Calculations on H interstitial in amorphous In-Ga-Zn-O (In:Ga:Zn = 1:1:2) with HSE06 + transition-state theory with r2SCAN prefactors (remark: a learned potential made the glass; the activation energy is too high, to judge by measurements) yield a std. dev. over samples of the defect's diffusion activation energy, q = +1, 100–400 °C of 0.17 eV. Calculations on H interstitial in amorphous In-Ga-Zn-O (In:Ga:Zn = 4:1:1) with DD-PBE0 + transition-state theory with r2SCAN prefactors (remark: a learned potential made the glass; the activation energy is too high, to judge by measurements) yield a std. dev. over samples of the defect's diffusion activation energy, q = +1, 100–400 °C of 0.21 eV. With HISS + transition-state theory with r2SCAN prefactors, we obtain for an O vacancy in amorphous In2O3 (remark: a learned potential made the glass; not checked against measurements) a std. dev. over samples of the defect's diffusion activation energy, q = +2, 100–400 °C of 0.24 eV. Calculations on an O vacancy in amorphous In-Ga-Zn oxide (In:Ga:Zn = 3:2:1) with HSE06 + transition-state theory with r2SCAN prefactors (remark: a learned potential made the glass; not checked against measurements) yield a std. dev. over samples of the defect's diffusion activation energy, q = +2, 100–400 °C of 0.18 eV. Calculations on H_i defect in amorphous In-Ga oxide, cation ratio In:Ga = 1:5 with r2SCAN + transition-state theory (remark: a learned potential made the glass; the activation energy is too high, to judge by measurements) yield a std. dev. over samples of the defect's diffusion activation energy, q = +1, 100–400 °C of 0.18 eV. Calculations on V_O in amorphous In-Zn-O (In:Zn = 2:1 at. ratio) with HSE06 (relaxed in HSE06) + transition-state theory with r2SCAN prefactors (remark: a learned potential made the glass; not checked against measurements) yield a std. dev. over samples of the defect's diffusion activation energy, q = +2, 100–400 °C of 0.25 eV. Calculations on oxygen vacancy in amorphous In–Ga–Zn–O (In:Ga:Zn = 1:1:4) with HSE06 (relaxed in HSE06) + transition-state theory with r2SCAN prefactors (remark: a learned potential made the glass; not checked against measurements) yield a std. dev. over samples of the defect's diffusion activation energy, q = +2, 100–400 °C of 0.14 eV.